Within rev-vdW-DF2//r2SCAN+rVV10, Mo(CO)6 adsorbed on a full inhibitor layer of isopropanol (bound by iPrOH → C3H7O* + ½ H2; 5.0 per nm²) on bare TiN(100) (1.78 nm² cell) (remark: not checked against measurements; its electronic state is in doubt) is found to have an E_ads of the molecule (negative = bound) of -0.32 eV.

Within transition-state theory on optB88-vdW//r2SCAN+rVV10, the reaction Ru(dmbd)(CO)3 → Ru(dmbd)(CO)2* + CO (Ru(dmbd)(CO)3 = tricarbonyl(2,3-dimethylbutadiene)ruthenium) on chlorinated monoclinic HfO2(-111), with 2.3 terminal Cl and 6.9 bridging Cl per nm² (1.31 nm² cell, gas at 10 Pa) (remark: r2SCAN+rVV10 missed its lab check on sticking probabilities; includes the strain of a crowded layer) is found to have an Arrhenius activation energy E_a with the adsorbed state as initial state, T = 250 °C of 1.60 eV, a decadic logarithm of the rate coefficient in s⁻¹ for reaction out of the adsorbed state at 250 °C of -1.4, a log10 of the back-reaction rate constant in s⁻¹ at 250 °C of 8.9 and a log10 of the reactive sticking probability at 250 °C of -13.3.